Simulation summary

CsCl-type YRh (under 2 GPa pressure) was studied in DFT-r2SCAN (remark: doubtful), where its N(E) within ~0.2 eV of E_F equals 0.488 states/eV per atom and its average v_F equals 5.288 10⁵ m/s.